Calculated properties

vacancy-ordered double perovskite K<sub>2</sub>RuBr<sub>6</sub>
functional: DFT (r2SCAN)
formation energy: -1.2 eV/atom

CaAuF<sub>5</sub> [P-1]
functional: optPBE-vdW
formation energy: -2.4 eV/atom

AuIn2Sn2Sb [R-3m]
functional: rMS-RPBEl
formation energy: -0.1 eV/atom

SnPt<sub>2</sub>Se<sub>6</sub> [P-3m1]
functional: rVV10
formation energy: -0.3 eV/atom

Zn<sub>6</sub>S<sub>5</sub>O [Pm]
functional: DFT (PBEsol)
formation energy: -0.9 eV/atom

VS2 [P63mc]
functional: DFT (PBEsol)
remark: doubtful: it includes the strain energy of another functional's geometry
formation energy: -0.9 eV/atom

Sb<sub>2</sub>Te<sub>2</sub>O<sub>7</sub> [C2/m]
functional: MACE-MPA-0 (machine-learned potential)
formation energy: -1.3 eV/atom

TiAu2Ga [P63/mmc]
functional: SevenNet-l3i5 (machine-learned potential)
formation energy: -0.3 eV/atom

Mo<sub>4</sub>CoSi [I422]
functional: WC
remark: doubtful: it includes the strain energy of another functional's geometry
formation energy: -0.2 eV/atom

YGaTe<sub>3</sub> [Cmc2<sub>1</sub>]
functional: HSE06+D3(BJ)
formation energy: -1.0 eV/atom

Na<sub>2</sub>YScTe<sub>4</sub> [P2/m]
functional: rSCAN
remark: doubtful: it includes the strain energy of another functional's geometry
formation energy: -1.5 eV/atom

ordered Cd<sub>0.25</sub>Hg<sub>0.25</sub>Zn<sub>0.5</sub>Se [R3m]
functional: DFT (r2SCAN)
formation energy: -0.6 eV/atom

WRh<sub>2</sub> [Immm]
functional: LDA+SOC
formation energy: -0.2 eV/atom

Cr2MoFe [R-3m]
functional: DFT (r2SCAN)
remark: doubtful
formation energy: 0.3 eV/atom

La<sub>3</sub>FeSb [P4mm]
functional: PET-OMat-S (machine-learned potential)
formation energy: -0.5 eV/atom

Ta2VGe6 [C222]
functional: SevenNet-l3i5 (machine-learned potential)
formation energy: -0.2 eV/atom

ordered GaAs<sub>0.4</sub>Sb<sub>0.6</sub> [Imm2]
functional: GAM
formation energy: -0.2 eV/atom

Pt<sub>3</sub>MoSe<sub>2</sub>Te<sub>6</sub> [P3m1]
functional: DFT (LDA)
formation energy: -0.1 eV/atom

Ga5P2As2Sb [R3m]
functional: r²SCAN+D4
remark: doubtful: it includes the strain energy of another functional's geometry
formation energy: -0.4 eV/atom

ordered ZrSe<sub>0.25</sub>S<sub>0.75</sub> [I4mm]
functional: DFT (r2SCAN)
formation energy: -1.6 eV/atom

ZrAuIn [F-43m]
functional: PET-OMAD-S (machine-learned potential)
formation energy: -0.5 eV/atom

TiNb4 [R-3m]
functional: PET-OMat-S (machine-learned potential)
formation energy: 0.0 eV/atom

KNaRbIrH6 [F-43m]
functional: hybrid DFT (HSE06)
formation energy: -0.4 eV/atom

ordered Cd<sub>0.5</sub>Mg<sub>0.5</sub>S [Pmn2<sub>1</sub>]
functional: PET-OMat-S (machine-learned potential)
formation energy: -1.0 eV/atom

ordered Cd<sub>0.6</sub>Hg<sub>0.4</sub>S<sub>0.4</sub>Te<sub>0.6</sub> [Imm2]
functional: hybrid DFT (HSE06)
formation energy: -0.5 eV/atom

ordered Ba<sub>2</sub>SiSe<sub>1.5</sub>S<sub>2.5</sub> [P1]
functional: SevenNet-l3i5 (machine-learned potential)
formation energy: -1.6 eV/atom

As3PS6 [Pm]
functional: vdW-DF3-opt2
remark: doubtful: it includes the strain energy of another functional's geometry
formation energy: -0.2 eV/atom

B<sub>5</sub>P<sub>2</sub>As<sub>2</sub>Sb [R3m]
functional: DFT (LDA)
formation energy: 0.0 eV/atom

K<sub>2</sub>PtH<sub>4</sub> [I4/mmm]
functional: DFT (r2SCAN)
formation energy: -0.5 eV/atom

ordered TiP<sub>0.25</sub>Sb<sub>0.75</sub> [Cmmm]
functional: DFT (PBEsol)
formation energy: -0.6 eV/atom

SrHfO<sub>3</sub> [R-3c]
functional: DFT (r2SCAN)
formation energy: -3.7 eV/atom
measured: SrHfO3 (Pnma): formation enthalpy -426.26 kcal/mol (298 K)

CaMg<sub>2</sub>NAs [P4/mmm]
functional: MS2
formation energy: -0.9 eV/atom